| Formula | Space group | System | Theory | Remark | Result |
|---|---|---|---|---|---|
| trigonal GST-147 | - | [1-100] axis strained uniaxially by +1.6% | HISS | - | theoretical smallest direct gap 0.526 eV |
| rhombohedral KY2BiO6 | R3, No. 146 | pressurized to 8 GPa | DFT-PBEsol | without LO-TO splitting | highest optical phonon frequency at Γ 662 cm-1 |